Relaxed structures from a DFT study of Co on Ir's site at the 1/2⟨110⟩ 60° dislocation in Ir (Fm-3m)

They can include metastable forms and reference structures, such as a clean host or a free molecule. Learned potentials proposed many of the starting structures, and made any amorphous part.

The defect in the dipole's cell (CoIr629, net moment 0.4 μB), relaxed in PBEsol with the first 420 atoms held:
630
Lattice="41.2196 0 -0.6772 1.2199 26.5685 0.7014 0 0 8.1259" pbc="T T T"
Ir 24.336 1.26 -0.314
Ir 35.643 3.057 -0.193
Ir 30.854 3.17 -0.224
Ir 26.027 3.374 -0.24
Ir 32.51 5.323 -0.163
Ir 27.737 5.492 -0.171
Ir 22.82 5.698 -0.175
Ir 40.429 3.069 -0.131
Ir 37.247 5.254 -0.142
Ir 34.148 7.5 -0.118
Ir 38.822 7.468 -0.115
Ir 29.502 7.641 -0.119
Ir 24.94 7.872 -0.109
Ir 20.484 8.04 -0.073
Ir 26.536 10.019 -0.053
Ir 16.011 7.983 0.024
Ir 21.998 10.23 -0.01
Ir 23.564 12.403 0.025
Ir 17.475 10.246 0.074
Ir 19.005 12.484 0.07
Ir 15.953 14.682 0.139
Ir 20.551 14.695 0.09
Ir 22.118 16.889 0.12
Ir 12.946 10.178 0.213
Ir 14.444 12.432 0.158
Ir 11.351 14.57 0.23
Ir 23.715 19.074 0.159
Ir 11.497 7.925 0.259
Ir 9.859 12.287 0.304
Ir 23.893 25.694 0.313
Ir 8.376 9.992 0.387
Ir 5.27 12.09 0.448
Ir 6.76 14.384 0.36
Ir 2.274 7.549 0.544
Ir 6.922 7.704 0.468
Ir 3.773 9.811 0.503
Ir 2.463 0.949 0.604
Ir 3.997 3.19 0.607
Ir 0.762 5.301 0.563
Ir 5.506 5.436 0.586
Ir 7.292 1.122 0.678
Ir 8.803 3.365 0.669
Ir 10.305 5.602 0.677
Ir 12.145 1.304 0.775
Ir 17.028 1.386 0.948
Ir 13.699 3.519 0.879
Ir 21.9 1.357 1.022
Ir 18.641 3.585 1.041
Ir 26.766 1.15 1.052
Ir 33.252 3.097 1.143
Ir 28.447 3.265 1.122
Ir 23.597 3.489 1.104
Ir 15.245 5.711 1.092
Ir 38.034 3.048 1.187
Ir 34.88 5.274 1.2
Ir 39.614 5.263 1.228
Ir 30.131 5.398 1.186
Ir 25.317 5.599 1.183
Ir 20.22 5.746 1.175
Ir 36.484 7.469 1.239
Ir 41.159 7.496 1.235
Ir 31.819 7.558 1.235
Ir 27.206 7.746 1.238
Ir 18.258 8.008 1.315
Ir 22.705 7.995 1.259
Ir 24.265 10.141 1.319
Ir 19.733 10.259 1.379
Ir 25.842 12.299 1.363
Ir 21.284 12.469 1.398
Ir 22.851 14.649 1.43
Ir 5.482 23.209 1.39
Ir 6.988 25.452 1.382
Ir 13.752 7.978 1.495
Ir 15.216 10.219 1.49
Ir 16.726 12.467 1.462
Ir 13.652 14.636 1.533
Ir 18.251 14.704 1.465
Ir 15.171 16.891 1.512
Ir 19.802 16.921 1.481
Ir 12.038 19.034 1.535
Ir 16.707 19.131 1.51
Ir 21.382 19.122 1.511
Ir 8.789 21.141 1.481
Ir 13.537 21.285 1.504
Ir 18.272 21.353 1.531
Ir 10.291 23.387 1.456
Ir 15.081 23.522 1.514
Ir 11.82 25.629 1.454
Ir 12.154 12.372 1.579
Ir 9.054 14.484 1.645
Ir 10.546 16.768 1.584
Ir 7.398 18.868 1.626
Ir 23.007 21.306 1.554
Ir 24.653 23.467 1.613
Ir 19.867 23.557 1.579
Ir 16.652 25.742 1.564
Ir 21.483 25.749 1.647
Ir 9.222 7.81 1.74
Ir 10.664 10.097 1.656
Ir 7.565 12.187 1.735
Ir 5.95 16.577 1.71
Ir 26.309 25.604 1.682
Ir 6.079 9.893 1.807
Ir 4.466 14.286 1.794
Ir 0.049 0.886 1.904
Ir 1.602 3.119 1.934
Ir 3.131 5.362 1.928
Ir 4.603 7.618 1.871
Ir 1.461 9.747 1.895
Ir 2.972 12.011 1.86
Ir 4.875 1.031 1.997
Ir 6.399 3.274 1.99
Ir 7.892 5.521 1.958
Ir 9.719 1.218 2.072
Ir 11.224 3.461 2.081
Ir 14.583 1.353 2.225
Ir 19.468 1.397 2.347
Ir 16.165 3.555 2.34
Ir 12.782 5.647 2.277
Ir 24.336 1.26 2.395
Ir 21.138 3.581 2.435
Ir 35.643 3.057 2.515
Ir 30.854 3.17 2.485
Ir 26.027 3.374 2.469
Ir 32.51 5.323 2.546
Ir 27.737 5.492 2.538
Ir 17.706 5.741 2.507
Ir 22.82 5.698 2.534
Ir 40.429 3.069 2.577
Ir 37.247 5.254 2.567
Ir 34.148 7.5 2.59
Ir 38.822 7.468 2.594
Ir 29.502 7.641 2.589
Ir 24.94 7.872 2.6
Ir 20.484 8.04 2.636
Ir 16.011 7.983 2.732
Ir 26.536 10.019 2.656
Ir 21.998 10.23 2.698
Ir 23.564 12.403 2.733
Ir 4.559 25.355 2.693
Ir 17.475 10.246 2.783
Ir 19.005 12.484 2.778
Ir 15.953 14.682 2.848
Ir 20.551 14.695 2.799
Ir 17.486 16.921 2.847
Ir 22.118 16.889 2.828
Ir 6.395 21.055 2.807
Ir 11.166 21.22 2.848
Ir 7.888 23.301 2.78
Ir 12.688 23.464 2.837
Ir 9.407 25.544 2.772
Ir 12.946 10.178 2.922
Ir 14.444 12.432 2.867
Ir 11.351 14.57 2.938
Ir 12.857 16.839 2.896
Ir 9.711 18.96 2.923
Ir 14.371 19.093 2.871
Ir 19.045 19.142 2.863
Ir 23.715 19.074 2.867
Ir 15.905 21.333 2.87
Ir 20.639 21.343 2.898
Ir 17.475 23.554 2.904
Ir 14.233 25.7 2.857
Ir 11.497 7.925 2.968
Ir 9.859 12.287 3.013
Ir 8.244 16.68 2.993
Ir 22.258 23.529 2.953
Ir 23.893 25.694 3.022
Ir 19.07 25.762 2.969
Ir 8.376 9.992 3.096
Ir 6.76 14.384 3.069
Ir 5.106 18.754 3.079
Ir 6.922 7.704 3.177
Ir 3.773 9.811 3.212
Ir 5.27 12.09 3.156
Ir 2.463 0.949 3.312
Ir 3.997 3.19 3.316
Ir 0.762 5.301 3.272
Ir 5.506 5.436 3.295
Ir 2.274 7.549 3.253
Ir 7.292 1.122 3.386
Ir 8.803 3.365 3.377
Ir 10.305 5.602 3.386
Ir 12.145 1.304 3.484
Ir 13.699 3.519 3.587
Ir 17.028 1.386 3.657
Ir 21.9 1.357 3.731
Ir 18.641 3.585 3.749
Ir 26.766 1.15 3.761
Ir 28.447 3.265 3.831
Ir 23.597 3.489 3.813
Ir 15.245 5.711 3.801
Ir 38.034 3.048 3.895
Ir 33.252 3.097 3.852
Ir 34.88 5.274 3.908
Ir 39.614 5.263 3.937
Ir 30.131 5.398 3.894
Ir 25.317 5.599 3.892
Ir 20.22 5.746 3.883
Ir 36.484 7.469 3.947
Ir 41.159 7.496 3.944
Ir 31.819 7.558 3.943
Ir 27.206 7.746 3.947
Ir 18.258 8.008 4.023
Ir 22.705 7.995 3.968
Ir 24.265 10.141 4.028
Ir 19.733 10.259 4.088
Ir 25.842 12.299 4.071
Ir 21.284 12.469 4.106
Ir 22.851 14.649 4.139
Ir 5.482 23.209 4.098
Ir 6.988 25.452 4.091
Ir 13.752 7.978 4.203
Ir 15.216 10.219 4.199
Ir 16.726 12.467 4.17
Ir 13.652 14.636 4.241
Ir 18.251 14.704 4.174
Ir 15.171 16.891 4.221
Ir 19.802 16.921 4.19
Ir 12.038 19.034 4.244
Ir 16.707 19.132 4.218
Ir 21.382 19.122 4.219
Ir 8.789 21.141 4.19
Ir 13.537 21.285 4.213
Ir 18.272 21.353 4.239
Ir 10.291 23.387 4.164
Ir 15.081 23.522 4.222
Ir 11.82 25.629 4.163
Ir 12.154 12.372 4.288
Ir 10.546 16.768 4.292
Ir 7.398 18.868 4.335
Ir 23.007 21.306 4.263
Ir 24.653 23.467 4.322
Ir 19.867 23.557 4.287
Ir 16.652 25.742 4.273
Ir 9.222 7.81 4.449
Ir 10.664 10.097 4.365
Ir 7.565 12.187 4.444
Ir 9.054 14.484 4.353
Ir 5.95 16.577 4.419
Ir 26.309 25.604 4.39
Ir 21.483 25.749 4.355
Ir 6.079 9.893 4.516
Ir 4.466 14.286 4.503
Ir 0.049 0.886 4.613
Ir 1.602 3.119 4.642
Ir 3.131 5.362 4.637
Ir 4.603 7.618 4.579
Ir 1.461 9.747 4.604
Ir 2.972 12.011 4.569
Ir 4.875 1.031 4.705
Ir 6.399 3.274 4.699
Ir 7.892 5.521 4.667
Ir 9.719 1.218 4.78
Ir 11.224 3.461 4.79
Ir 14.583 1.353 4.933
Ir 16.165 3.555 5.048
Ir 12.782 5.647 4.985
Ir 24.336 1.26 5.103
Ir 19.468 1.397 5.056
Ir 21.138 3.581 5.144
Ir 35.643 3.057 5.224
Ir 30.854 3.17 5.194
Ir 26.027 3.374 5.178
Ir 27.737 5.492 5.246
Ir 17.706 5.741 5.216
Ir 22.82 5.698 5.243
Ir 40.429 3.069 5.286
Ir 32.51 5.323 5.254
Ir 37.247 5.254 5.275
Ir 34.148 7.5 5.299
Ir 38.822 7.468 5.302
Ir 29.502 7.641 5.298
Ir 24.94 7.872 5.308
Ir 20.484 8.04 5.344
Ir 16.011 7.983 5.441
Ir 26.536 10.019 5.365
Ir 21.998 10.23 5.407
Ir 23.564 12.403 5.442
Ir 4.559 25.355 5.402
Ir 17.475 10.246 5.492
Ir 19.005 12.484 5.487
Ir 20.551 14.695 5.508
Ir 22.118 16.889 5.537
Ir 6.395 21.055 5.516
Ir 7.888 23.301 5.489
Ir 12.688 23.464 5.546
Ir 9.407 25.544 5.481
Ir 12.946 10.178 5.63
Ir 14.444 12.432 5.576
Ir 11.351 14.57 5.647
Ir 15.953 14.682 5.556
Ir 12.857 16.839 5.605
Ir 17.486 16.921 5.556
Ir 9.711 18.96 5.631
Ir 14.371 19.093 5.58
Ir 19.045 19.142 5.572
Ir 23.715 19.074 5.576
Ir 11.166 21.22 5.557
Ir 15.905 21.333 5.579
Ir 20.639 21.343 5.607
Ir 17.475 23.554 5.613
Ir 14.233 25.7 5.565
Ir 11.497 7.925 5.676
Ir 9.859 12.287 5.722
Ir 8.244 16.68 5.702
Ir 22.258 23.529 5.662
Ir 23.893 25.694 5.73
Ir 19.07 25.762 5.678
Ir 8.376 9.992 5.804
Ir 6.76 14.384 5.778
Ir 5.106 18.754 5.788
Ir 6.922 7.704 5.885
Ir 3.773 9.811 5.921
Ir 5.27 12.09 5.865
Ir 2.463 0.949 6.021
Ir 3.997 3.19 6.024
Ir 0.762 5.301 5.981
Ir 5.506 5.436 6.003
Ir 2.274 7.549 5.961
Ir 7.292 1.122 6.095
Ir 8.803 3.365 6.086
Ir 10.305 5.602 6.094
Ir 12.145 1.304 6.192
Ir 13.699 3.519 6.296
Ir 17.028 1.386 6.366
Ir 21.9 1.357 6.439
Ir 26.766 1.15 6.47
Ir 28.447 3.265 6.539
Ir 23.597 3.489 6.521
Ir 18.641 3.585 6.458
Ir 15.245 5.711 6.509
Ir 38.034 3.048 6.604
Ir 33.252 3.097 6.561
Ir 34.88 5.274 6.617
Ir 39.614 5.263 6.645
Ir 30.131 5.398 6.603
Ir 25.317 5.599 6.6
Ir 20.22 5.746 6.592
Ir 36.484 7.469 6.656
Ir 41.159 7.496 6.652
Ir 31.819 7.558 6.652
Ir 27.206 7.746 6.655
Ir 18.258 8.008 6.732
Ir 22.705 7.995 6.677
Ir 24.265 10.141 6.737
Ir 19.733 10.259 6.796
Ir 25.842 12.299 6.78
Ir 21.284 12.469 6.815
Ir 22.851 14.649 6.848
Ir 5.482 23.209 6.807
Ir 6.988 25.452 6.799
Ir 13.752 7.978 6.912
Ir 15.216 10.219 6.908
Ir 16.726 12.467 6.879
Ir 18.251 14.704 6.882
Ir 15.171 16.891 6.929
Ir 19.802 16.921 6.899
Ir 16.707 19.132 6.927
Ir 21.382 19.122 6.928
Ir 8.789 21.141 6.899
Ir 13.537 21.285 6.922
Ir 18.272 21.353 6.948
Ir 10.291 23.387 6.873
Ir 15.081 23.522 6.931
Ir 11.82 25.629 6.871
Ir 12.154 12.372 6.997
Ir 13.652 14.636 6.95
Ir 10.546 16.768 7.001
Ir 7.398 18.868 7.043
Ir 12.038 19.034 6.952
Ir 23.007 21.306 6.971
Ir 24.653 23.467 7.03
Ir 19.867 23.557 6.996
Ir 16.652 25.742 6.982
Ir 10.664 10.097 7.074
Ir 9.054 14.484 7.062
Ir 5.95 16.577 7.128
Ir 26.309 25.604 7.099
Ir 21.483 25.749 7.064
Ir 9.222 7.81 7.158
Ir 6.079 9.893 7.224
Ir 7.565 12.187 7.153
Ir 4.466 14.286 7.211
Ir 0.049 0.886 7.322
Ir 3.131 5.362 7.346
Ir 4.603 7.618 7.288
Ir 1.461 9.747 7.313
Ir 2.972 12.011 7.277
Ir 4.875 1.031 7.414
Ir 1.602 3.119 7.351
Ir 6.399 3.274 7.407
Ir 7.892 5.521 7.376
Ir 9.719 1.218 7.489
Ir 11.224 3.461 7.498
Ir 14.583 1.353 7.642
Ir 12.782 5.647 7.694
Ir 19.468 1.397 7.765
Ir 16.165 3.555 7.757
Ir 21.138 3.581 7.852
Ir 17.706 5.741 7.925
Ir 4.559 25.355 8.11
Ir 6.395 21.055 8.225
Ir 7.888 23.301 8.198
Ir 9.407 25.544 8.19
Ir 12.857 16.839 8.313
Ir 17.486 16.921 8.265
Ir 9.711 18.96 8.34
Ir 14.371 19.093 8.289
Ir 19.045 19.142 8.28
Ir 11.166 21.22 8.266
Ir 15.905 21.333 8.287
Ir 20.639 21.343 8.316
Ir 12.688 23.464 8.254
Ir 17.475 23.554 8.321
Ir 14.233 25.7 8.274
Ir 8.244 16.68 8.411
Ir 22.258 23.529 8.371
Ir 19.07 25.762 8.387
Ir 5.106 18.754 8.497
Ir 34.02 0.871 -0.261
Ir 29.191 1.039 -0.292
Ir 38.844 0.851 -0.192
Ir 35.734 9.694 -0.085
Ir 40.366 9.704 -0.111
Ir 31.113 9.81 -0.073
Ir 37.292 11.902 -0.063
Ir 38.821 14.137 -0.053
Ir 40.333 16.382 -0.076
Ir 41.796 18.629 -0.053
Ir 32.692 11.983 -0.033
Ir 28.12 12.186 -0.006
Ir 34.266 14.157 0.004
Ir 29.713 14.356 0.037
Ir 35.815 16.364 0.037
Ir 25.147 14.571 0.064
Ir 31.3 16.521 0.084
Ir 26.732 16.742 0.108
Ir 37.247 18.613 0.135
Ir 32.93 18.661 0.168
Ir 28.352 18.904 0.158
Ir 35.167 20.793 0.245
Ir 30.178 21.049 0.212
Ir 25.383 21.24 0.206
Ir 40.234 20.882 0.27
Ir 36.805 22.997 0.336
Ir 31.902 23.156 0.286
Ir 27.057 23.379 0.269
Ir 28.733 25.497 0.338
Ir 3.661 16.478 0.445
Ir 38.455 25.205 0.427
Ir 33.598 25.273 0.367
Ir 2.17 14.213 0.515
Ir 41.778 23.072 0.465
Ir 0.67 11.954 0.552
Ir 36.429 0.844 1.12
Ir 31.611 0.939 1.076
Ir 33.42 9.737 1.276
Ir 38.051 9.682 1.259
Ir 28.818 9.906 1.289
Ir 34.991 11.926 1.308
Ir 39.59 11.916 1.265
Ir 30.403 12.079 1.335
Ir 36.543 14.126 1.334
Ir 41.102 14.163 1.254
Ir 38.069 16.367 1.334
Ir 3.972 20.984 1.346
Ir 2.131 25.277 1.272
Ir 31.989 14.244 1.375
Ir 27.433 14.47 1.406
Ir 33.57 16.408 1.413
Ir 39.527 18.626 1.4
Ir 29.023 16.637 1.451
Ir 24.429 16.828 1.468
Co 35.087 18.523 1.482
Ir 30.643 18.79 1.505
Ir 26.041 19.001 1.513
Ir 32.645 20.934 1.569
Ir 37.768 20.861 1.588
Ir 27.773 21.152 1.564
Ir 29.474 23.274 1.631
Ir 34.349 23.033 1.663
Ir 39.318 23.039 1.74
Ir 36.024 25.213 1.745
Ir 31.162 25.384 1.704
Ir 40.908 25.241 1.846
Ir 1.381 16.412 1.886
Ir 2.835 18.654 1.852
Ir 34.02 0.871 2.448
Ir 29.191 1.039 2.416
Ir 1.479 20.936 2.423
Ir 38.847 0.853 2.517
Ir 35.734 9.694 2.623
Ir 40.366 9.704 2.598
Ir 31.114 9.811 2.636
Ir 37.292 11.902 2.643
Ir 40.332 16.383 2.632
Ir 32.692 11.983 2.676
Ir 28.119 12.185 2.702
Ir 38.82 14.139 2.652
Ir 34.266 14.158 2.71
Ir 29.713 14.356 2.745
Ir 35.81 16.374 2.724
Ir 41.796 18.628 2.651
Ir 3.047 23.115 2.667
Ir 25.147 14.571 2.773
Ir 31.299 16.518 2.789
Ir 26.732 16.742 2.816
Ir 32.919 18.648 2.821
Ir 37.253 18.6 2.776
Ir 28.352 18.904 2.864
Ir 35.226 20.826 2.91
Ir 30.179 21.049 2.919
Ir 25.383 21.24 2.915
Ir 40.239 20.883 2.98
Ir 36.824 23.008 3.044
Ir 31.902 23.155 2.994
Ir 27.057 23.379 2.978
Ir 28.733 25.497 3.047
Ir 38.46 25.209 3.134
Ir 33.597 25.273 3.076
Ir 2.17 14.212 3.225
Ir 3.662 16.478 3.154
Ir 41.779 23.074 3.174
Ir 0.67 11.954 3.262
Ir 36.43 0.844 3.828
Ir 31.611 0.937 3.785
Ir 33.42 9.738 3.984
Ir 38.051 9.684 3.968
Ir 28.818 9.905 3.998
Ir 34.991 11.924 4.016
Ir 39.588 11.919 3.974
Ir 30.401 12.074 4.043
Ir 36.544 14.13 4.037
Ir 41.101 14.164 3.962
Ir 38.073 16.366 4.04
Ir 2.131 25.277 3.981
Ir 31.987 14.24 4.083
Ir 27.433 14.468 4.114
Ir 33.559 16.402 4.12
Ir 39.527 18.621 4.094
Ir 3.97 20.984 4.055
Ir 29.021 16.635 4.159
Ir 24.43 16.828 4.177
Ir 35.084 18.557 4.205
Ir 30.643 18.787 4.203
Ir 26.045 19.001 4.222
Ir 32.629 20.931 4.276
Ir 37.766 20.857 4.294
Ir 27.77 21.151 4.273
Ir 29.471 23.273 4.339
Ir 34.347 23.032 4.367
Ir 39.315 23.039 4.448
Ir 31.161 25.384 4.413
Ir 36.026 25.213 4.453
Ir 1.38 16.413 4.594
Ir 2.832 18.654 4.562
Ir 40.907 25.24 4.554
Ir 29.191 1.039 5.125
Ir 1.469 20.934 5.13
Ir 34.019 0.87 5.157
Ir 38.848 0.854 5.226
Ir 35.735 9.694 5.332
Ir 40.366 9.704 5.307
Ir 31.113 9.81 5.344
Ir 40.332 16.385 5.34
Ir 37.289 11.91 5.352
Ir 32.692 11.983 5.385
Ir 28.118 12.183 5.411
Ir 38.821 14.141 5.362
Ir 34.266 14.155 5.42
Ir 35.825 16.344 5.443
Ir 41.785 18.63 5.366
Ir 3.043 23.113 5.375
Ir 29.712 14.353 5.454
Ir 25.147 14.572 5.481
Ir 31.292 16.513 5.5
Ir 26.733 16.743 5.525
Ir 37.306 18.578 5.507
Ir 32.866 18.649 5.559
Ir 28.364 18.905 5.574
Ir 35.236 20.862 5.645
Ir 30.181 21.047 5.628
Ir 25.384 21.239 5.624
Ir 40.232 20.88 5.689
Ir 31.901 23.155 5.703
Ir 27.057 23.379 5.686
Ir 36.836 23.011 5.757
Ir 38.463 25.213 5.844
Ir 33.6 25.267 5.784
Ir 28.733 25.497 5.755
Ir 2.17 14.213 5.933
Ir 3.661 16.478 5.862
Ir 41.778 23.072 5.883
Ir 0.669 11.954 5.97
Ir 36.43 0.844 6.537
Ir 31.611 0.938 6.493
Ir 33.42 9.737 6.693
Ir 38.05 9.685 6.676
Ir 28.818 9.905 6.707
Ir 34.992 11.923 6.725
Ir 39.589 11.918 6.682
Ir 41.101 14.164 6.671
Ir 2.13 25.277 6.69
Ir 30.401 12.073 6.751
Ir 36.544 14.126 6.753
Ir 31.987 14.24 6.793
Ir 27.433 14.469 6.823
Ir 33.559 16.4 6.833
Ir 38.076 16.362 6.757
Ir 39.525 18.627 6.833
Ir 3.973 20.984 6.764
Ir 29.021 16.637 6.87
Ir 24.43 16.828 6.885
Ir 35.09 18.544 6.865
Ir 30.646 18.791 6.936
Ir 26.045 19.001 6.93
Ir 32.63 20.933 6.98
Ir 37.766 20.852 6.999
Ir 27.773 21.151 6.981
Ir 29.473 23.274 7.048
Ir 34.354 23.029 7.082
Ir 31.162 25.384 7.121
Ir 39.309 23.038 7.156
Ir 36.026 25.212 7.162
Ir 1.379 16.413 7.302
Ir 2.832 18.654 7.269
Ir 40.905 25.239 7.263
Ir 1.477 20.936 7.84
Ir 3.046 23.114 8.084
